Calculated properties

r2SCAN predicts that CdPbCs2Se4 (#5) has a calculated band gap of 1.47 eV.
r2SCAN0 predicts that cesium metaphosphate (CsPO3) (#14) has a calculated band gap of 8.31 eV.
HSE06 gives TeO2 (P21/c) a calculated band gap of 3.96 eV. Experimentally, TeO2 (α, P41212) has an optical gap of 3.75 eV.
HSE06 gives Sr2TiGeO6 (I41/amd) a calculated band gap of 3.98 eV.
r2SCAN gives In2AgY2 (#11) a calculated band gap of 0.00 eV.
DD-r2SCANH with spin-orbit coupling gives zircon-type lutetium phosphate a calculated band gap of 9.86 eV. As measured, it has a band gap of 8.3 eV.
HSE06 predicts that Ir2CeBa4O12 (#166) has a calculated band gap of 2.10 eV.
r2SCAN+rVV10 gives Sn2Ga2O3 (#2) a calculated band gap of 0.00 eV.
HSE06 gives strontium hexafluorosilicate (SrSiF6) (#148) a calculated band gap of 9.91 eV.
r2SCAN predicts that V2Nb28Si5 (#12) (no spin) has a calculated band gap of 0.00 eV.
r2SCAN gives Ti2SiO6 (#136) a calculated band gap of 1.83 eV.
r2SCAN gives ZnCo (#51) a calculated band gap of 0.00 eV.